At the PBE level, orthorhombic LiGeNbO₅ (Pnma) (-1.5% uniaxial strain along [100]) (remark: doubtful) shows a hole effective mass (harmonic mean over directions) of 2.646 m_e.
At the PBEsol level, half-Heusler HfPtGe shows a hole effective mass (harmonic mean over directions) of 0.323 m_e, a G_VRH of 66.23 GPa, a Hill-averaged Young's modulus of 175.2 GPa, a second-order elastic constant C11 of 227.3 GPa and a second-order elastic constant C12 of 132.9 GPa.
According to PBE+D3, PbFCl-type BaFI (+1.6% uniaxial strain along [100], other dimensions held) (remark: doubtful) has a hole effective mass (harmonic mean over directions) of 0.930 m_e.
At the PBE level, SnSiO4 (P2) (-1% biaxial strain in the (001) plane) (remark: doubtful) shows a hole effective mass (harmonic mean over directions) of 5.385 m_e.